reaction Ru(CH2CHCHCH2)(PhEt)* → Ru(CH2CHCHCH2)* + PhEt* on Ru(0001) precovered with 10.1 H per nm², 1.59 nm² cell, PhEt: ethylbenzene
functional: optB88-vdW//rev-vdW-DF2
remark: the same calculation in rev-vdW-DF2 missed its lab check on clean surfaces' barriers; the barrier may be far too high, as the path may not begin at the reactant's lowest pose; the search may have missed a lower arrangement of the layer
E<sub>a</sub> from the adsorbed reactant: 0.41 eV
E<sub>a</sub>,app (from the gas-phase reactant): -2.34 eV

reaction Mo(cyclo[C(CHCH3)CHCHCHCHCH])(PhEt)* → Mo(PhEt)* + cyclo[C(CHCH3)CHCHCHCHCH]* on Mo(111), PhEt: ethylbenzene
functional: r2SCAN+rVV10//rev-vdW-DF2
remark: the same calculation in rev-vdW-DF2 missed its lab check; the barrier may be too low, as DFT didn't follow the whole path
E<sub>a</sub> from the adsorbed reactant: 0.51 eV